DFT results

Within PBE, B3Na2Si in R-3m, #166 is found to have a volume of 15 Å3/atom.